Computed values

Calculations on H$_\text{i}$ migration in cubic zinc telluride (path: the lowest for long-range travel, charge +1) with PBEsol (remark: a rival form or path lies close; not checked against measurements) yield a lowest eigenvalue of the saddle-point elastic dipole tensor relative to the orientation-averaged ground state (positive for lattice expansion) of -4.7 eV, a middle eigenvalue of ΔP = P$_{saddle}$ − ⟨P$_{ground}$ state⟩, with ⟨ ⟩ the average over orientations (positive for lattice expansion) of -1.1 eV and a largest principal value of the saddle-point elastic dipole tensor relative to the orientationally averaged ground-state dipole tensor (positive for lattice expansion) of -0.9 eV. Calculations on the fcc Cu Σ13 (510)[001] symmetric tilt grain boundary containing Mn (solute replacing Cu at 2.2 Å from the GB plane, coverage of 1 atom per 0.98 nm²) with r2SCAN (remark: this method missed its lab check) yield a solute segregation energy, referenced to a substitutional site in bulk Cu (negative values favour segregation) of -0.06 eV. With ωB97M-V//ωB97X-D3(BJ), we obtain for Ru(OAc) → Ru + OAc (gas phase) (remark: not checked against measurements; an atom's spin-orbit lowering may be too small) a bond strength (BDE, 0 K) of 3.92 eV. With r²SCAN+rVV10, we obtain for the band of the symmetric C-H stretch of CH3 bonded to Si (3 modes per cell) at the reacting site after the step O-H* + SiMe3(NMe2) → O-SiMe3* + HNMe2 on hydroxylated monoclinic HfO2(-111), with 2.3 terminal OH and 2.3 bridging OH per nm² (1.3 nm² cell) (remark: such values missed their lab check in r2SCAN+rVV10; the product may have lower forms) a min. harmonic freq. in the band of 2986 1/cm and a harmonic frequency ω of the band's highest-frequency mode of 3010 1/cm. With r2SCAN, we obtain for a Zn atom (bonded to 4 O; 3.80 Å from the defect) at an O vacancy (charge +2; the missing O was bonded to 2 Ga and 2 Zn; nearest metals Ga at 1.8 Å, Ga at 2.4 Å, Zn at 2.5 Å, Zn at 2.8 Å and Zn at 2.8 Å) in amorphous gallium zinc oxide with an atomic Ga:Zn ratio of 1:1 (remark: not checked against measurements; a learned potential made the glass; includes a lasting rearrangement of the glass; without the cell's charged background, about 0.2 eV higher per unit of positive charge; with the core hole its sign may differ) an initial-state Zn 1s binding energy relative to the average for zinc in the defect-free film of -0.22 eV and a Zn 1s BE shift (initial state only, same atom, defective minus pristine) of 0.11 eV. With ωB97M-V//ωB97X-D3(BJ), we obtain for the gas-phase ligand exchange MoO2(acac)2 + Si2H6 → MoH(O)2(acac) + CH3C(O)CHC(CH3)OSiH2SiH3 (acac: acetylacetonate) (remark: not checked against measurements) a H(products) − H(reactants) at 298 K of 75.2 kJ mol⁻¹, a ΔG$_{rxn}$ (100 °C, 1 bar) of 59.5 kJ mol⁻¹, a ΔG$_{rxn}$ (200 °C, 1 bar) of 55.5 kJ mol⁻¹, a ΔG$_{rxn}$ (300 °C, 1 bar) of 51.6 kJ mol⁻¹ and a ΔG$_{rxn}$ (400 °C, 1 bar) of 47.7 kJ mol⁻¹. With PBEsol ΔSCF on r²SCAN geometries, we obtain for an N atom (bonded to 5 Ta at 2.15 to 2.36 Å; in the electrode's outer plane) in a stack of amorphous HfO$_2$ film with TaN(001) top and bottom electrodes and 4.8 × 10¹⁴ cm⁻² of extra oxygen (remark: atoms' shifts narrowly missed their lab check; one small model of the interface; the stack has a lower, rebuilt form) a Fermi-level-referenced N 1s binding energy (calibrated with one measured line) of 397.55 eV, a N 1s BE shift vs. the electrode-interior average of -0.75 eV, a N 1s core-level shift in the initial-state approximation, referenced to the mean line inside the electrode of -0.73 eV and a final-state contribution to the N 1s core-level shift relative to the mean line inside the electrode of -0.02 eV. With transition-state theory on r²SCAN+rVV10, we obtain for HfCl4 adsorbed on a full inhibitor layer of bis(dimethylamino)dimethylsilane (bound by SiMe2(NMe2)2 + H* → SiC4H12N* + C2H7N; 2.0 per nm²), less one molecule per cell, on OH/NH-covered β-Si$_3$N$_4$(0001), with 6.0 OH nm⁻² and 6.0 NH nm⁻² (lateral cell area 1.50 nm², under 10 Pa of gas) (remark: not checked against measurements; the slab has a lower form; with estimated vibrations) a base-10 logarithm of the equilibrium fractional coverage of the intact adsorbate at 250 °C, without reactions of 0.0. With rev-vdW-DF2, we obtain for Rh_3 on clean Ge(100)-p(2×2) with buckled dimers (putative global minimum, including any reaction with the surface) (remark: the same calculation in r2SCAN+rVV10 missed its lab check; may include a change of the surface itself; an atom lies within the surface; it reacts with the surface, and a lower structure may well be missing) an energy per atom relative to the bulk metal of 0.13 eV and a binding energy per atom relative to free atoms (positive = bound) of 5.98 eV. Calculations on cubic Laves phase Pt$_2$Y (r2SCAN-relaxed structure) with HSE06 yield a product of bulk resistivity and electron mean free path, ρ₀λ, for constant mean free path of 17.0 ×10⁻¹⁶ Ω m². Calculations on the gas-phase dissociative ionization e⁻ + GaMe(iPr) → Ga(iPr)⁺ + CH3 + 2 e⁻ with ωB97M-V//ωB97X-D3(BJ) (remark: not checked against measurements) yield a reaction threshold energy from thermochemistry at 0 K of 8.46 eV. With rev-vdW-DF2 with HSE06 band edges, we obtain for antimony at the selenium position (Sb$_\text{Se}$) in zinc-blende ZnSe (Δμ$_i$ = 0 for all elements, relative to the elemental phases) (remark: not checked against measurements) a defect formation enthalpy with the Fermi energy at midgap of 2.55 eV and a thermodynamically stable charge state at E$_F$ = E$_{VBM}$ + E$_g$/2 of -1 e. Calculations on SnO$_2$:Ce (P42/mnm, 6.25% of the Sn sublattice, [Ce] = 1.7×10²¹ cm⁻³) (periodic dopants in charge state q = 0, undoped lattice parameters from r2SCAN, w/o SOC) with LAK on r²SCAN geometries (remark: not checked against measurements) yield a doping-induced valence band edge shift (aligned at the host cores) of -0.016 eV, a spectral weight retained by the valence band edge of 98 %, a Ce-projected weight of the valence-band edge of 0.0 %, a ΔE$_{CBM}$ (doped minus undoped, host cores aligned) of 0.361 eV, a spectral weight P$_{Km}$(k) of the conduction band edge state of 86 % and a Ce character of the CBM of 0.4 %. Calculations on B on Si's site next to In on Si's site in diamond cubic Si (Fd-3m) (charge -1, C3v symmetry, local vibrational mode: the only one, 2-fold degenerate) with PBEsol at r²SCAN's lattice yield an ω$_{harm}$ (64-site cell, 1 k-point) of 654 1/cm. Calculations on an In atom (neighbours O at 2.07, 2.07, 2.11, 2.22 and 2.27 Å; nearest metal Zn at 3.18 Å; 3.2 Å from the defect) at interstitial H (charge 0; as H on metal; nearest metals Zn at 1.7 Å, Zn at 1.7 Å, Ga at 2.8 Å, In at 3.1 Å and In at 3.2 Å) in amorphous InGaZnO4 (cooled at 3 K/ps) with r2SCAN (remark: a learned potential made the glass; the structure isn't a minimum in HSE06; this method's Ga and In couplings were 30 to 70% too small in two measured radicals; the isotropic part lacks core polarization; this form is never the stable one in HSE06) yield a ¹¹⁵In Fermi contact hyperfine coupling of -54.1 MHz, a ¹¹⁵In hyperfine interaction along the principal axis of weakest coupling of -52.0 MHz, a ¹¹⁵In A-tensor principal value (middle by absolute value) of -54.5 MHz and a ¹¹⁵In HFCC (largest-magnitude principal component) of -55.8 MHz. With HSE06 on r²SCAN geometries, we obtain for an O atom (neighbours Ga at 1.85 Å (which has 3 O), Ga at 1.85 Å (4 O), Zn at 1.99 Å (4 O); 3.13 Å from the defect) at an O vacancy (charge +1; the missing O was bonded to 1 Ga and 2 Zn; nearest metals Ga at 1.8 Å, Zn at 2.0 Å, Zn at 2.3 Å, Zn at 3.1 Å and Zn at 3.1 Å) in amorphous In-Ga-Zn oxide (In:Ga:Zn = 1:1:4) (remark: a learned potential made the glass; this form is never the stable one in HSE06) a s contribution to the local spin moment in the PAW sphere of 0.005 electrons and an atomic p spin population (PAW sphere) of 0.050 electrons.